DFT results

Ba2Pt6InGe (#12)
functional: r2SCAN
bulk modulus: 95 GPa